Computed values

Calculations on ZnTi$_2$N (space group Cmcm, No. 63) with r2SCAN yield a Ti 3d electron count per atom (filled states) of 2.8, an occupied Ti 3d band center relative to the Fermi level of -2.43 eV, a Zn 3d electron count per atom (filled states) of 9.9, an occupied Zn 3d band center relative to the Fermi level of -7.33 eV, a N 2p electron count per atom (filled states) of 4.1 and an occupied N 2p band center relative to the Fermi level of -5.60 eV.
Calculations on TiCs$_2$TeS$_2$ (space group Cmcm, No. 63) with r²SCAN+rVV10 yield a Cs 5p electron count per atom (filled states) of 6.0, a barycentre of the filled part of the Cs 5p band referenced to the valence band edge E$_v$ of -8.13 eV, a Ti 3d electron count per atom (filled states) of 2.6, a barycentre of the filled part of the Ti 3d band referenced to the valence band edge E$_v$ of -2.18 eV, a Te 5s electron count per atom (filled states) of 1.8 and a barycentre of the filled part of the Te 5s band referenced to the valence band edge E$_v$ of -9.71 eV.
Calculations on CoMnTa$_4$ (space group I422, No. 97) with r2SCAN yield a Ta 5d electron count per atom (filled states) of 4.0, an occupied Ta 5d band center relative to the Fermi level of -2.13 eV, a Mn 3d electron count per atom (filled states) of 5.8, an occupied Mn 3d band center relative to the Fermi level of -2.39 eV, a Co 3d electron count per atom (filled states) of 7.8 and an occupied Co 3d band center relative to the Fermi level of -2.28 eV.
With r2SCAN, we obtain for TiMgBiO$_5$ (space group P2$_1$/c, No. 14) an O 2p electron count per atom (filled states) of 5.0 and an occupied O 2p band center relative to the Fermi level of -3.03 eV.
With r²SCAN+rVV10, we obtain for C$_{14}$H$_{14}$O$_3$P$_2$S (space group P$\bar{1}$, No. 2) an O 2p electron count per atom (filled states) of 4.9, a barycentre of the filled part of the O 2p band referenced to the valence band edge E$_v$ of -3.49 eV, a S 3p electron count per atom (filled states) of 3.9 and a barycentre of the filled part of the S 3p band referenced to the valence band edge E$_v$ of -2.38 eV.
Calculations on GaZnKF$_6$ (space group Imma, No. 74) with r2SCAN yield a K 3p electron count per atom (filled states) of 6.0, a barycentre of the filled part of the K 3p band referenced to the valence band edge E$_v$ of -11.58 eV, a Zn 3d electron count per atom (filled states) of 10, a barycentre of the filled part of the Zn 3d band referenced to the valence band edge E$_v$ of -2.95 eV, a Ga 4s electron count per atom (filled states) of 0.4 and a barycentre of the filled part of the Ga 4s band referenced to the valence band edge E$_v$ of -6.69 eV.
With r²SCAN+rVV10, we obtain for Nb$_5$TaTe$_{12}$ (space group C2/m, No. 12) a Ta 5d electron count per atom (filled states) of 4.0, an occupied Ta 5d band center relative to the Fermi level of -2.85 eV, a Nb 4d electron count per atom (filled states) of 4.3, an occupied Nb 4d band center relative to the Fermi level of -2.61 eV, a Te 5s electron count per atom (filled states) of 1.8 and an occupied Te 5s band center relative to the Fermi level of -11.50 eV.
With r2SCAN, we obtain for BiCeOSe$_2$ (space group P4/nmm, No. 129) a Ce 5d electron count per atom (filled states) of 1.3, an occupied Ce 5d band center relative to the Fermi level of -4.35 eV, a Ce 4f electron count per atom (filled states) of 1.1, an occupied Ce 4f band center relative to the Fermi level of -0.67 eV, a Bi 6s electron count per atom (filled states) of 1.9 and an occupied Bi 6s band center relative to the Fermi level of -11.45 eV.
With r2SCAN, we obtain for In$_2$Pt$_3$Pd$_3$ (space group Pmmm, No. 47) a Pd 4d electron count per atom (filled states) of 9.3, an occupied Pd 4d band center relative to the Fermi level of -2.66 eV, a Pt 5d electron count per atom (filled states) of 9.0, an occupied Pt 5d band center relative to the Fermi level of -2.85 eV, an In 5s electron count per atom (filled states) of 1.1 and an occupied In 5s band center relative to the Fermi level of -6.15 eV.
Calculations on Al$_6$PdSr$_2$ (space group P$\bar{3}$m1, No. 164) with r2SCAN yield a Pd 4d electron count per atom (filled states) of 9.4, an occupied Pd 4d band center relative to the Fermi level of -3.50 eV, an Al 3p electron count per atom (filled states) of 2.3 and an occupied Al 3p band center relative to the Fermi level of -2.87 eV.
With r²SCAN+U, we obtain for Rb3NpF7 (space group Cm) a Rb 4p electron count per atom (filled states) of 6.0, a barycentre of the filled part of the Rb 4p band referenced to the valence band edge E$_v$ of -9.00 eV, a Np 6d electron count per atom (filled states) of 1.2, a barycentre of the filled part of the Np 6d band referenced to the valence band edge E$_v$ of -4.08 eV, a Np 5f electron count per atom (filled states) of 3.6 and a barycentre of the filled part of the Np 5f band referenced to the valence band edge E$_v$ of -0.72 eV.
With r2SCAN, we obtain for TiAuS$_2$ (space group R$\bar{3}$m, No. 166) an Au 5d electron count per atom (filled states) of 9.6, an occupied Au 5d band center relative to the Fermi level of -3.88 eV, a Ti 3d electron count per atom (filled states) of 2.8, an occupied Ti 3d band center relative to the Fermi level of -3.11 eV, a S 3p electron count per atom (filled states) of 4.6 and an occupied S 3p band center relative to the Fermi level of -4.33 eV.
Calculations on RuNiLaSrO$_6$ (space group Pc, No. 7) with r²SCAN+U yield a La 5d electron count per atom (filled states) of 1.1, a barycentre of the filled part of the La 5d band referenced to the valence band edge E$_v$ of -3.23 eV, a La 4f electron count per atom (filled states) of 0.2, a barycentre of the filled part of the La 4f band referenced to the valence band edge E$_v$ of -2.23 eV, a Ni 3d electron count per atom (filled states) of 8.2 and a barycentre of the filled part of the Ni 3d band referenced to the valence band edge E$_v$ of -3.03 eV.
With r²SCAN+rVV10, we obtain for Ge$_2$SiF$_8$ (space group C2/m, No. 12) a F 2p electron count per atom (filled states) of 5.6 and a barycentre of the filled part of the F 2p band referenced to the valence band edge E$_v$ of -3.86 eV.
Calculations on PuInSrCl$_6$ (space group P$\bar{3}$1c, No. 163) with r²SCAN+U yield an In 5s electron count per atom (filled states) of 2.0, a barycentre of the filled part of the In 5s band referenced to the valence band edge E$_v$ of -2.04 eV, an In 5p electron count per atom (filled states) of 0.6, a Pu 6d electron count per atom (filled states) of 1.8, a Pu 5f electron count per atom (filled states) of 5.2 and a barycentre of the filled part of the Pu 5f band referenced to the valence band edge E$_v$ of -0.55 eV.
Calculations on Al$_8$Mn$_4$Tm (space group I4/mmm, No. 139) with r2SCAN yield a Tm 5d electron count per atom (filled states) of 2.4, an occupied Tm 5d band center relative to the Fermi level of -2.54 eV, a Mn 3d electron count per atom (filled states) of 5.9, an occupied Mn 3d band center relative to the Fermi level of -2.38 eV, an Al 3p electron count per atom (filled states) of 2.3 and an occupied Al 3p band center relative to the Fermi level of -3.68 eV.
With r2SCAN, we obtain for Sc2MgAu4Al (space group R-3m) a Sc 3d electron count per atom (filled states) of 2.0, an occupied Sc 3d band center relative to the Fermi level of -2.62 eV, an Au 5d electron count per atom (filled states) of 9.6, an occupied Au 5d band center relative to the Fermi level of -5.24 eV, an Al 3p electron count per atom (filled states) of 2.7 and an occupied Al 3p band center relative to the Fermi level of -3.60 eV.
Calculations on C$_{16}$H$_{15}$ClN$_2$OS (space group P$\bar{1}$, No. 2) with r²SCAN+rVV10 yield a C 2p electron count per atom (filled states) of 2.8, a barycentre of the filled part of the C 2p band referenced to the valence band edge E$_v$ of -4.86 eV, a H 1s electron count per atom (filled states) of 0.7, a barycentre of the filled part of the H 1s band referenced to the valence band edge E$_v$ of -5.60 eV, an O 2p electron count per atom (filled states) of 4.6 and a barycentre of the filled part of the O 2p band referenced to the valence band edge E$_v$ of -4.00 eV.
With r²SCAN+U, we obtain for lithium vanadium pyrophosphate (space group P2$_1$, No. 4) a V 3d electron count per atom (filled states) of 3.0, a barycentre of the filled part of the V 3d band referenced to the valence band edge E$_v$ of -2.19 eV, a P 3p electron count per atom (filled states) of 1.1, a barycentre of the filled part of the P 3p band referenced to the valence band edge E$_v$ of -6.91 eV, an O 2p electron count per atom (filled states) of 5.0 and a barycentre of the filled part of the O 2p band referenced to the valence band edge E$_v$ of -4.55 eV.
Calculations on ThAg$_2$F$_6$ (space group Immm, No. 71) with r2SCAN yield a F 2p electron count per atom (filled states) of 5.5 and a barycentre of the filled part of the F 2p band referenced to the valence band edge E$_v$ of -3.99 eV.
With r2SCAN, we obtain for CoTaHf$_2$ (space group P4/mmm, No. 123) a Hf 5d electron count per atom (filled states) of 3.1, an occupied Hf 5d band center relative to the Fermi level of -2.22 eV, a Ta 5d electron count per atom (filled states) of 4.0, an occupied Ta 5d band center relative to the Fermi level of -1.79 eV, a Co 3d electron count per atom (filled states) of 7.8 and an occupied Co 3d band center relative to the Fermi level of -2.42 eV.
Calculations on K$_4$CrO$_{10}$N$_2$ (space group P2$_1$/c, No. 14) with r2SCAN yield an O 2p electron count per atom (filled states) of 4.6 and a barycentre of the filled part of the O 2p band referenced to the valence band edge E$_v$ of -2.30 eV.
With r²SCAN+rVV10, we obtain for C$_{14}$H$_{12}$ClNO$_3$ (space group P$\bar{1}$, No. 2) a C 2p electron count per atom (filled states) of 2.7, a barycentre of the filled part of the C 2p band referenced to the valence band edge E$_v$ of -5.04 eV, a H 1s electron count per atom (filled states) of 0.7, a barycentre of the filled part of the H 1s band referenced to the valence band edge E$_v$ of -5.55 eV, an O 2p electron count per atom (filled states) of 4.5 and a barycentre of the filled part of the O 2p band referenced to the valence band edge E$_v$ of -3.68 eV.
Calculations on Sn$_2$Pt$_2$VY (space group Pmn2$_1$, No. 31) with r2SCAN yield an Y 4d electron count per atom (filled states) of 2.2, a barycentre of the filled part of the Y 4d band referenced to the valence band edge E$_v$ of -2.39 eV, a V 3d electron count per atom (filled states) of 3.8, a barycentre of the filled part of the V 3d band referenced to the valence band edge E$_v$ of -1.61 eV, a Pt 5d electron count per atom (filled states) of 8.9 and a barycentre of the filled part of the Pt 5d band referenced to the valence band edge E$_v$ of -3.83 eV.